DFT results

[DFT (r2SCAN)] V3Mg2NaO10 (P-1, triclinic): V 3d electron count per atom (filled states) = 2.9, VBM-referenced center of mass of the occupied V 3d partial DOS = -3.19 eV, O 2p electron count per atom (filled states) = 4.9, VBM-referenced center of mass of the occupied O 2p partial DOS = -2.16 eV
[r2SCAN+rVV10] C3H7N5O6 (P-1, triclinic): N 2p electron count per atom (filled states) = 3.3, VBM-referenced center of mass of the occupied N 2p partial DOS = -5.90 eV
[DFT (r2SCAN)] Cs2KMn(CN)6 (P21/c): C 2p electron count per atom (filled states) = 2.5, VBM-referenced center of mass of the occupied C 2p partial DOS = -4.13 eV, N 2p electron count per atom (filled states) = 3.6, VBM-referenced center of mass of the occupied N 2p partial DOS = -3.62 eV
[DFT (r2SCAN)] Ag5Au2Bi (Immm): Ag 4d electron count per atom (filled states) = 9.9, centroid of the occupied Ag 4d PDOS (EF = 0) = -4.61 eV, Au 5d electron count per atom (filled states) = 9.8, centroid of the occupied Au 5d PDOS (EF = 0) = -4.36 eV, Bi 6s electron count per atom (filled states) = 1.9, centroid of the occupied Bi 6s PDOS (EF = 0) = -10.95 eV
[DFT (r2SCAN)] NbTaMgRa3O9 (P3m1, trigonal): Ta 5d electron count per atom (filled states) = 2.4, VBM-referenced center of mass of the occupied Ta 5d partial DOS = -3.02 eV, Nb 4d electron count per atom (filled states) = 2.6, VBM-referenced center of mass of the occupied Nb 4d partial DOS = -3.12 eV, O 2p electron count per atom (filled states) = 5.1, VBM-referenced center of mass of the occupied O 2p partial DOS = -1.73 eV
[DFT (r2SCAN)] Ti3P-type La3Ge: Ge 4p electron count per atom (filled states) = 3.0, centroid of the occupied Ge 4p PDOS (EF = 0) = -1.70 eV
[r2SCAN+rVV10] Sr2Pt4Bi3Sb (P-4m2): Sb 5s electron count per atom (filled states) = 1.7, centroid of the occupied Sb 5s PDOS (EF = 0) = -9.72 eV, Sb 5p electron count per atom (filled states) = 3.6, centroid of the occupied Sb 5p PDOS (EF = 0) = -3.72 eV
[DFT (r2SCAN)] RhRu2La4 (Fdd2, orthorhombic): La 5d electron count per atom (filled states) = 2.1, centroid of the occupied La 5d PDOS (EF = 0) = -2.07 eV, La 4f electron count per atom (filled states) = 0.2, centroid of the occupied La 4f PDOS (EF = 0) = -1.62 eV, Ru 4d electron count per atom (filled states) = 7.4, centroid of the occupied Ru 4d PDOS (EF = 0) = -1.85 eV
[DFT (r2SCAN)] Hf3Fe4Al (P4/mmm): Hf 5d electron count per atom (filled states) = 3.2, centroid of the occupied Hf 5d PDOS (EF = 0) = -2.37 eV, Fe 3d electron count per atom (filled states) = 6.9, centroid of the occupied Fe 3d PDOS (EF = 0) = -1.95 eV, Al 3p electron count per atom (filled states) = 2.4, centroid of the occupied Al 3p PDOS (EF = 0) = -3.76 eV
[r2SCAN+rVV10] ScCaRbBr6 (P-31c, trigonal): Rb 4p electron count per atom (filled states) = 6.0, VBM-referenced center of mass of the occupied Rb 4p partial DOS = -8.75 eV, Sc 3d electron count per atom (filled states) = 1.5, Br 4p electron count per atom (filled states) = 5.6, VBM-referenced center of mass of the occupied Br 4p partial DOS = -1.04 eV
[DFT (r2SCAN)] Al2USi (P4/mmm, tetragonal): Si 3p electron count per atom (filled states) = 2.4, centroid of the occupied Si 3p PDOS (EF = 0) = -3.20 eV
[DFT (r2SCAN)] CaCu4Si2 (Cmmm): Cu 3d electron count per atom (filled states) = 9.7, centroid of the occupied Cu 3d PDOS (EF = 0) = -3.39 eV, Si 3p electron count per atom (filled states) = 3.6, centroid of the occupied Si 3p PDOS (EF = 0) = -3.44 eV
[r2SCAN+rVV10] HgAgCsSe2 (Cmme, orthorhombic): Cs 5p electron count per atom (filled states) = 6.0, VBM-referenced center of mass of the occupied Cs 5p partial DOS = -8.51 eV, Ag 4d electron count per atom (filled states) = 9.8, VBM-referenced center of mass of the occupied Ag 4d partial DOS = -3.57 eV, Hg 5d electron count per atom (filled states) = 10, VBM-referenced center of mass of the occupied Hg 5d partial DOS = -6.57 eV
[r2SCAN+rVV10] OsAgNa2Cl8 (P2/m, monoclinic): Ag 4d electron count per atom (filled states) = 9.7, VBM-referenced center of mass of the occupied Ag 4d partial DOS = -2.64 eV, Os 5d electron count per atom (filled states) = 5.9, VBM-referenced center of mass of the occupied Os 5d partial DOS = -4.29 eV, Cl 3p electron count per atom (filled states) = 5.4, VBM-referenced center of mass of the occupied Cl 3p partial DOS = -3.03 eV
[r2SCAN+U+rVV10] CuBa2Cl6 (P21/c, monoclinic): Ba 5p electron count per atom (filled states) = 6.0, VBM-referenced center of mass of the occupied Ba 5p partial DOS = -10.75 eV, Cu 3d electron count per atom (filled states) = 9.3, VBM-referenced center of mass of the occupied Cu 3d partial DOS = -3.29 eV, Cl 3p electron count per atom (filled states) = 5.7, VBM-referenced center of mass of the occupied Cl 3p partial DOS = -1.59 eV
[DFT (r2SCAN)] CoFe2Sc6 (Immm, orthorhombic): Sc 3d electron count per atom (filled states) = 1.9, centroid of the occupied Sc 3d PDOS (EF = 0) = -1.37 eV, Fe 3d electron count per atom (filled states) = 6.8, centroid of the occupied Fe 3d PDOS (EF = 0) = -2.38 eV, Co 3d electron count per atom (filled states) = 7.9, centroid of the occupied Co 3d PDOS (EF = 0) = -1.83 eV